DFT results

gaseous Mo(EtCp)H2, name: (ethylcyclopentadienyl)dihydridomolybdenum
functional: ωB97M-V//ωB97X-D3(BJ)
remark: a ground state's spin is unsure
energy change of the anion on relaxation from the neutral geometry: -0.27 eV

HF + GeF(GeH3)3 → GeF2(GeH3)2 + GeH4 (in water), 1 M undissociated species in pure water, implicit solvent only
functional: DLPNO-CCSD(T)/CBS//B3LYP-D4 plus ωB97M-V/SMD solvation
remark: checked against only a few measurements; the continuum hydrates HF too weakly
reaction Gibbs energy ΔrG at 25 °C: -30.4 kJ/mol

interstitial H in amorphous InGaZnO4 (cooled at 3 K/ps), 168-atom sample no. 7, Fermi level at the conduction band minimum, against ½H2
functional: HISS
remark: a learned potential made the glass; the activation energy is too high, to judge by measurements
ΔEf(min) + ΔEm(long-range) for charge state +1: 0.71 eV

lone ruthenium adatom on a pseudomorphic Ag monolayer film on W(110)
functional: DFT (PBEsol)
remark: not checked against measurements; the clean slab's structure differs between functionals; the added element's arrangement is assumed
lowest hopping diffusion barrier: 0.379 eV
surface exchange barrier: 0.837 eV